Calculated properties

We ran GGA-PBE on La₂YLuO₆ (Pm, no. 6) (under biaxial strain of +1.6% in the (100) plane, other dimensions fixed) (remark: doubtful) and found that its hole eff. mass (directional harmonic avg.) is 5.705 mₑ.
When elpasolite Cs₂NaBiF₆ (Fm-3m, no. 225) is calculated with GGA-PBE (remark: doubtful), the hole eff. mass (directional harmonic avg.) is 5.604 mₑ.
We ran PBE+D4 on Ga3AlPAs3 (R3m) and found that its hole eff. mass (directional harmonic avg.) is 0.139 mₑ.
We ran GGA-PBEsol on a sheet of ordered ZrS₁.₂₅Se₀.₇₅ (strained +3.2% along both in-plane axes) and found that its hole eff. mass (directional harmonic avg.) is 0.225 mₑ, its strain energy is 20.24 meV atom⁻¹ and its average in-plane stress (tensile positive) is 2.481 N/m.
When HfZr3S8 (I-42m) (at 1.5 GPa) is calculated with r²SCAN, the hole eff. mass (directional harmonic avg.) is 0.504 mₑ.
We ran r²SCAN on NaAg₇O₄ (R-3m, no. 166) (lattice fixed to that of CuAg₇O₄) and found that its hole eff. mass (directional harmonic avg.) is 0.509 mₑ.
When Na₂TaNbO₆ (P4/mmm, no. 123) is calculated with GGA-PBE (remark: doubtful), the hole eff. mass (directional harmonic avg.) is 1.698 mₑ.
We ran GGA-PBEsol on MgZn₂S₂Se (P3m1, no. 156) and found that its hole eff. mass (directional harmonic avg.) is 0.338 mₑ, its shear modulus (VRH average) is 24.35 GPa, its E_VRH is 65.06 GPa, its elastic constant C11 is 107.3 GPa and its elastic constant C12 is 48.35 GPa.